Computed values

- tetragonal Sc₅CoAg₄ (No. 123): MACE-MPA-0 (machine-learned potential) (remark: without LO-TO splitting) maximum zone-center phonon frequency (no LO-TO splitting) 227 1/cm
- tetragonal Ta₄NbW₅ (No. 123): GGA-PBEsol (remark: without LO-TO splitting) maximum zone-center phonon frequency (no LO-TO splitting) 245 1/cm
- InGa2As2Sb (Cm): PET-OMat-S (machine-learned potential) (remark: without LO-TO splitting) maximum zone-center phonon frequency (no LO-TO splitting) 241 1/cm
- tetragonal MgHg₄STe₄ (No. 119): GGA-PBEsol (remark: without LO-TO splitting) maximum zone-center phonon frequency (no LO-TO splitting) 266 1/cm
- MgHf2O5 (Cmcm): MACE-MPA-0 (machine-learned potential) (remark: without LO-TO splitting) maximum zone-center phonon frequency (no LO-TO splitting) 682 1/cm
- hexagonal Ca₂Zn₃Al (No. 194): GGA-PBEsol (remark: without LO-TO splitting) maximum zone-center phonon frequency (no LO-TO splitting) 261 1/cm
- tetragonal Sr₅Au₄Ge (No. 123): GGA-PBEsol (remark: without LO-TO splitting) maximum zone-center phonon frequency (no LO-TO splitting) 141 1/cm
- Cu4As (I4/m): PET-MAD-S 1.6 (machine-learned potential) (remark: without LO-TO splitting) maximum zone-center phonon frequency (no LO-TO splitting) 196 1/cm
- Rb2HgGeSe4 (I-4): PET-OMat-S (machine-learned potential) (remark: without LO-TO splitting) maximum zone-center phonon frequency (no LO-TO splitting) 251 1/cm
- tetragonal Hf₂PtSi₂ (No. 127): PET-OMat-S (machine-learned potential) (remark: without LO-TO splitting) maximum zone-center phonon frequency (no LO-TO splitting) 455 1/cm
- FeCo8 (I4/mmm): PET-OMat-S (machine-learned potential) (remark: without LO-TO splitting) maximum zone-center phonon frequency (no LO-TO splitting) 249 1/cm
- tetragonal MnFeAl (No. 129): GGA-PBEsol (remark: without LO-TO splitting) maximum zone-center phonon frequency (no LO-TO splitting) 359 1/cm